1. CaReF6 (R-3, no. 148), biaxial ε∥ = +1%, (11-20) plane: HSEsol (remark: without LO-TO splitting) highest-frequency Γ mode without LO–TO splitting 683 1/cm
2. half-Heusler MgAuSn: SevenNet-l3i5 (machine-learned potential) (remark: without LO-TO splitting) highest-frequency Γ mode without LO–TO splitting 171 1/cm
3. HfPt2Ga (P63/mmc): PBEsol (remark: without LO-TO splitting) highest-frequency Γ mode without LO–TO splitting 227 1/cm
4. HfAl5 (Cmmm, no. 65): r2SCAN (remark: without LO-TO splitting) highest-frequency Γ mode without LO–TO splitting 330 1/cm
5. BaP2O6 (P-31m): r2SCAN+D4 (remark: without LO-TO splitting) highest-frequency Γ mode without LO–TO splitting 915 1/cm
6. MnCo2Sn3 (Cmmm), +2% biaxial strain in the (100) plane: r2SCAN (remark: doubtful: the cells may be in different spin or electronic states, so their differences needn't come from the stated change; without LO-TO splitting) highest-frequency Γ mode without LO–TO splitting 244 1/cm
7. Ti2Sn3C5 (P3m1, no. 156): PBEsol (remark: without LO-TO splitting) highest-frequency Γ mode without LO–TO splitting 712 1/cm
8. Cd4SeTe3 (P-4m2): r2SCAN (remark: without LO-TO splitting) highest-frequency Γ mode without LO–TO splitting 170 1/cm
9. RbNaZnO2 (C2/c): r2SCAN (remark: without LO-TO splitting) highest-frequency Γ mode without LO–TO splitting 530 1/cm
10. α-molybdenum monoboride, biaxial ε∥ = +0.8%, (100) plane: HSE06 (remark: without LO-TO splitting) highest-frequency Γ mode without LO–TO splitting 690 1/cm
11. BaLuO6I (P312): BLYP (remark: without LO-TO splitting) highest-frequency Γ mode without LO–TO splitting 553 1/cm
12. GaVO4 (gallium orthovanadate) (P2/c, no. 13): r2SCAN (remark: without LO-TO splitting) highest-frequency Γ mode without LO–TO splitting 838 1/cm